First-principles data

[DFT-r2SCAN] AgAuZnCl4 (I-4) (remark: doubtful: the cell and its end members may not have kept one structure): energy of mixing from Ag2ZnCl4 and Au2ZnCl4 in the I-4 structure = -0.960 meV/atom